First-principles data

Within r2SCAN+rVV10//rev-vdW-DF2, BH2 on Ru(0001) with 11.8 preadsorbed F atoms per nm² (periodic surface cell of 1.02 square nanometres) (remark: the same calculation in rev-vdW-DF2 missed its lab check on clean surfaces) is found to have a ΔE_f [BH3(g)/H2(g) reference] of -1.09 eV and a change in adsorption energy relative to the clean surface (positive = weaker binding) of 1.47 eV.
Ruddlesden-Popper Sr2TiO4 ((001) film clamped to the lattice of SrMoO3, space group Fmm2, the ideal Ruddlesden-Popper cell's axes a ≤ b) was studied in r2SCAN+rVV10 (remark: not checked against measurements; functionals disagree on how polar it is), where its polar displacement parallel to a averaged over titanium sites equals 0.032 Å, its average polar displacement of Ti along b equals 0.032 Å and its mean Ti polar displacement along the c axis equals 0.000 Å.
Within r2SCAN meta-GGA, off-center F on the Ni site in nickel silicide (NiSi2) in #225 (remark: the real crystal may never be dilute in its defects) is found to have an Ω_rel (supercell size: 192 sites) of 7.8 Å3, a shortest defect–Si distance of 1.78 Å, a distance of the F defect atom from the centre of its site of 1.29 Å and a QTAIM charge of the F defect atom of -1.01 e.
Within r2SCAN meta-GGA, a native silicon interstitial (Si_i) in β-Si3N4 (N↑ − N↓ equivalent to 1 μB at q = -3 and 0 μB at q = -4, higher-lying local minimum at q = -3) (remark: an unsure charge correction; such values missed their lab check) is found to have a relaxation energy in charge state -3, from the equilibrium geometry of charge state -4 of 1.00 eV, a Huang-Rhys parameter for charge state -3, from the relaxed geometry of charge state -4 of 20, an effective vibrational quantum ħΩ at charge -3 along the generalized coordinate Q between charge states -3 and -4 of 44 meV, a relaxation energy in charge state -4, from the equilibrium geometry of charge state -3 of 0.99 eV, a Huang-Rhys parameter for charge state -4, from the relaxed geometry of charge state -3 of 18 and an effective vibrational quantum ħΩ at charge -4 along the generalized coordinate Q between charge states -3 and -4 of 48 meV.
Within r2SCAN meta-GGA, Ru impurity in iridium oxide (IrO2) in #136 (chemical potentials bounded by the elemental phases or spontaneous vacancy formation, competing compounds not considered) (remark: not checked against measurements) is found to have an equilibrium interstitial diffusion activation energy Q in the Ir-rich limit, measured from its lowest-energy site of 5.52 eV and an equilibrium interstitial diffusion activation energy Q in the O-rich limit, measured from its lowest-energy site of 8.38 eV.
Hafnium at an interstitial site (Hf_i) in c-Si (charge 0, spin 1, about C3v symmetry, nucleus: Si with 4 Si at 2.35 to 2.36 Å, 5.95 Å from the atom with the most spin, mean of 6 alike) was studied in HSE06 hybrid DFT (remark: the ground state is unsure; sensitive to the k-mesh; the isotropic part lacks core polarization), where its isotropic part of the ²⁹Si hyperfine tensor equals -6.55 MHz and its ²⁹Si dipolar hyperfine coupling T (A∥ = a_iso + 2T) equals -0.36 MHz.
the abstraction Al(C2H5)3(g) + CH3(g) → Al(C2H4)(C2H5)2(g) + CH4(g) was studied in ωB97X-D3(BJ), where its C–H bond distance (reacting bond, first reactant) equals 1.10 Å, its C-H Mayer BO (reacting bond, reactant 1) equals 0.96, its Hirshfeld charge of Al in the first reactant equals 0.57 e and its q(C) at the reaction center of reactant 1 (Hirshfeld) equals -0.12 e.
a free pair of neutral rhodium and thallium atoms (lowest state found, φ defined by V(r) = (Z_1Z_2e²/4πε_0r)φ(r)) was studied in scalar-relativistic r2SCAN (remark: not checked against measurements), where its ratio of the interatomic potential to the unscreened nuclear Coulomb repulsion at 0.4 Å equals 0.0622, its ratio of the interatomic potential to the unscreened nuclear Coulomb repulsion at 0.45 Å equals 0.0488, its ratio of the interatomic potential to the unscreened nuclear Coulomb repulsion at 0.5 Å equals 0.0389, its ratio of the interatomic potential to the unscreened nuclear Coulomb repulsion at 0.6 Å equals 0.0259, its ratio of the interatomic potential to the unscreened nuclear Coulomb repulsion at 0.7 Å equals 0.0174 and its ratio of the interatomic potential to the unscreened nuclear Coulomb repulsion at 0.8 Å equals 0.0117.
Within HSE06 hybrid DFT, In_i diffusion in sapphire (Al2O3) (path: the lowest for long-range travel, charge +3) (remark: not checked against measurements) is found to have a lowest eigenvalue of the saddle-point elastic dipole tensor relative to the orientation-averaged ground state (positive for lattice expansion) of -11.8 eV, an intermediate principal component of the activation elastic dipole, saddle point minus orientation-averaged ground state (positive if it expands the crystal) of 0.7 eV and a maximum eigenvalue of the elastic dipole difference P_saddle − ⟨P_gs⟩, with ⟨ ⟩ the average over orientations (positive = expansive) of 40.3 eV.
Within r2SCAN-D4//ωB97X-D3(BJ), the gas-phase dissociative electron attachment e⁻ + VOBr2 → VBr2 + O⁻ (remark: not checked against measurements) is found to have a 0 K thermochemical threshold energy of 4.74 eV.
The reaction CH3(g) + H* → CH4(g) (abstraction by a radical) at a surface Si atom on H-covered 4H-SiC(0001) (0.98 nm² cell) was studied in rev-vdW-DF2//r2SCAN+rVV10 (remark: not checked against measurements), where its energy of adsorption before reaction, with negative values for bound states equals -0.10 eV, its reaction energy with both reactants and products at infinite separation equals -0.89 eV, its E(adsorbed products) − E(separated reactants), before desorption equals -1.00 eV and its energy of desorption of the gaseous product equals 0.10 eV.
Within PBE0-D3(BJ)//ωB97X-D3(BJ), dissociative electron ionisation of isolated SiH(OH) (products: SiH, OH⁺, 2 e⁻) (remark: not checked against measurements) is found to have a 0 K thermochemical threshold energy of 17.91 eV.
Within RPBE, H_i diffusion in face-centered cubic Rh (path: the lowest for long-range travel) (remark: the same calculation in PBEsol missed its lab check) is found to have an activation volume for migration (positive when the barrier increases with pressure) of 1.4 Å3, a rate of change of the diffusion barrier with equibiaxial tensile strain in the (111) plane, lowest value over orientations of -72 meV/%, a maximum ∂E_m/∂ε_biax over orientations, (111) plane, tensile strain positive of -17 meV/% and a strain derivative of the migration barrier for uniaxial stress along [100] (tensile strain positive) of -8 meV/%.
Co (single atom) / free-standing pristine 1L 1T-SnS2 was studied in rev-vdW-DF2 on r2SCAN+rVV10 geometries (remark: the same calculation in r2SCAN+rVV10 missed its lab check), where its E_sheet + E_free atom − E_sheet+atom at the most stable site equals 4.48 eV and its energy at the penetration transition state, referenced to the free atom equals -2.42 eV.
Within DD-r2SCAN + one-dimensional multiphonon theory with HSE06 coupling, nitrogen on the oxygen site (N_O) in indium gallium zinc oxide (InGaZnO4) in #10 (ordered-cation cell, O site, neighbours 2 Ga + 2 Zn, d_avg = 2.03 Å, M = 2 μB (q = +1), M = 1 μB (q = 0), metastable at q = +1) (remark: one charge is never the lowest (negative U); from an extrapolated curve; near or past the s-wave limit, so it only shows fast capture; such values missed their lab check badly, and real capture can be far faster) is found to have a direct nonradiative multiphonon hole capture cross section at room temperature, initial charge state 0 of 2.7e-14 cm².
Within RPBE on rescaled r2SCAN geometries, the V_Al–H complex in titanium aluminum nitride (Ti2AlN) in #194 (H neighboring 3 Ti, incl. Al vacancy formation, μ_H from H2(g), μ_Al from pure Al) (remark: not checked against measurements) is found to have a solution energy E_sol excluding zero-point energy of 2.04 eV and a dissolution energy with r2SCAN zero-point correction of 2.12 eV.
Within r2SCAN molecular dynamics, the recoil ejection of CuCl from the surface of Cl-modified Cu(111) (1.5 Cl nm⁻² added to the bare surface) (kick along the outward normal to the group CuCl as a whole with ligands that it shared with its neighbours, which has 9 Cu-Cu and 2 Cl-Cu bonds to the surface and whose Cu lies 1.84 Å below the highest atom, 0.66 nm² cell at 0 K, one trajectory after a recoil of 4.85 eV) is found to have a maximum displacement magnitude among slab atoms when the CuCl has just cleared the surface of 0.17 Å.
Within scalar-relativistic r2SCAN, a free pair of neutral titanium and tellurium atoms (lowest-energy state found, separate α and β spatial orbitals) is found to have a N↑ − N↓ at 0.7 Å separation of 0.00, a N↑ − N↓ at 0.8 Å separation of 0.00, a N↑ − N↓ at 0.9 Å separation of 0.00, a N↑ − N↓ at 1 Å separation of 0.00, a N↑ − N↓ at 1.1 Å separation of 4 and a N↑ − N↓ at 1.2 Å separation of 4.
Within r2SCAN+rVV10, wz-ZnO with Si and compensating vacancies on 4.17% and 4.17% of the cation lattice sites, respectively (zero pressure, one Zn44Si2O48 SQS) (remark: not checked against measurements) is found to have an a-axis length of 3.214 Å and a cell parameter c of 5.177 Å.
Within B2GP-PLYP-D3(BJ)//ωB97X-D3(BJ), the gas-phase dissociative ionization e⁻ + SiCp → Si + Cp⁺ + 2 e⁻ (remark: not checked against measurements) is found to have a 0 K thermochemical threshold energy of 11.24 eV.
CH2NH2* → CH2NH* + H* on the Sc/Si-terminated ScSi(010) surface (lattice constants c < a < b) was studied in harmonic transition-state theory on RPBE//rev-vdW-DF2, where its log10 k_fwd (s⁻¹) at 200 °C equals 2.7, its log10 k_fwd (s⁻¹) at 300 °C equals 4.5, its log10 k_fwd (s⁻¹) at 400 °C equals 5.7 and its log10 of the backward rate constant in site⁻¹ s⁻¹ at 300 °C and unit coverages equals 2.9.
the gas-phase reaction cyclo[CH(CH3)CH2CH2CH2CH2CH2] → cyclo[CH(CH3)CH2CH2CHCHCH2] + H2 was studied in r2SCAN+rVV10//PBE0-D3(BJ) (remark: not checked against measurements), where its reaction enthalpy Δ_rH at T = 298 K equals 122.8 kJ mol⁻¹.
Within ωB97M-V/SMD//B3LYP-D4, the cleavage of the Ge–H bond in the GeH(SiH3)F–H cluster model of SiGe by HF2⁻ in aqueous solution (3 additional explicit water molecules, 1 M etchant, associative mechanism) (remark: this method missed its lab check; ωB97M-V's barriers for Ge and SiGe are far above those from measured etch rates) is found to have a gas-phase electronic term ΔE‡_gas of the Gibbs energy of activation at 25 °C of 16.3 kJ mol⁻¹, an implicit solvation term in ΔG‡ (25 °C) of 49.5 kJ mol⁻¹, a vibrational zero-point term in the activation Gibbs energy at T = 25 °C of 2.2 kJ mol⁻¹, a thermal enthalpy term in the activation free energy at 25 °C of 2.1 kJ mol⁻¹ and an entropic contribution (−TΔS‡) to the Gibbs free energy of activation at 25 °C of 46.8 kJ mol⁻¹.
the reaction Ir(acac)2* + H* → Ir(acac)* + Hacac* on Al/Ir-terminated IrAl(110) (Hacac: acetylacetone (enol), acac: acetylacetonate) was studied in optB88-vdW//rev-vdW-DF2 (remark: this method puts whole depositions too far uphill), where its ΔE_rxn (species adsorbed separately) equals 0.25 eV.
Within ωB97M-V//ωB97X-D3(BJ), the gas-phase electron-impact dissociative ionization POCl2 + e⁻ → Cl⁺ + POCl + 2e⁻ (remark: not checked against measurements) is found to have a 0 K thermochemical threshold energy of 14.55 eV.
nickel interstitial in amorphous Ni60Nb40 (atom relaxed after insertion at the largest voids, unweighted mean over sites) was studied in r2SCAN meta-GGA (remark: not checked against measurements; a learned potential made the glass), where its solution energy relative to bulk Ni equals 0.12 eV.
An ordered monolayer of the phosphonic acid C8H19O3P (R-PO(OH)2 → RPO3H* + H*, R = octyl, H* on a surface anion) on bare rutile TiO2(110) (molecular coverage 5.23 nm⁻², 2 per periodic cell) was studied in optB88-vdW on rev-vdW-DF2 geometries (remark: this kind of calculation missed its lab check; sensitive to the slab's thickness; such changes were mostly too negative; not every molecule is bonded to the surface; protons moved, so the layer isn't quite the equation's product), where its coating-induced work function change Δφ from the vacuum level shift under flat-band conditions equals -1.15 eV.
wurtzite AlN with Er on 4.17% of the cation sites (stress-free, one quasi-random Al46Er2N48 cell, uniform polarization reversal through the layered hexagonal structure) was studied in DFT-LDA (remark: not checked against measurements), where its ΔE_sw (switching barrier) equals 187.6 meV per formula unit, its energy of the polarization-reversed state with respect to the starting state, for a fixed dopant arrangement equals 0.0 meV per formula unit and its switched charge density along c divided by two (P_s) equals 132.7 μC/cm².
Within r2SCAN+rVV10, the reaction O-H* + HfCpCl3 → O-Hf(C5H5)Cl2* + HCl (HfCpCl3 = trichloro(cyclopentadienyl)hafnium) on amorphous WO3, OH coverage 4.1 nm⁻² (native WOx model) (1.46 nm² periodic slab model) (remark: not checked against measurements; one patch of a glass that a learned potential made) is found to have an energy of the adsorbed products relative to the separated reactants of -0.80 eV, a reaction energy to the fully separated products, referenced to the separated reactants of -0.66 eV and an energy required to desorb the gaseous product of 0.14 eV.
the gas-phase reaction [BH2(NEt2)]2 → 2 BH2(NEt2) was studied in a collision-limit estimate on ωB97M-V//PBE0-D3(BJ) (remark: not checked against measurements; at the collision or kT/h limit), where its upper-bound log10 k(p→∞) at 300 °C, with k in s⁻¹ equals 13.1.
the gas-phase reaction Ta(tBu)Cl4 → TaHCl4 + Me2C=CH2 was studied in CCSD(T)//PBE0-D3(BJ) (remark: not checked against measurements), where its reaction enthalpy ΔH_r at T = 298 K equals 90.4 kJ mol⁻¹.
gaseous GeMe(OMe)3⁻ (doublet, anion of: trimethoxy(methyl)germane) was studied in ωB97X-D3(BJ) (remark: the ion is at best metastable), where its vibrational zero-point energy equals 4.344 eV.